formula  symmetry  case  theory  q_Bader(Ge) averaged over 3 atoms 2.6 Å from the defect center [e]  Bader charge on a single Ge atom at 2.9 Å from the defect centre [e]  q_Bader(Ge) averaged over 3 atoms 3.2 Å from the defect center [e]  q_Bader(Ge) averaged over 3 atoms 3.8 Å from the defect center [e]  q_Bader(Ge) averaged over 5 atoms 4.3 Å from the defect center [e]
diamond-cubic Ge  Fd-3m  Zr on Ge's site, at the measured lattice, charge 0  r2SCAN meta-GGA  -0.33  -0.11  -0.14  -0.02  0.01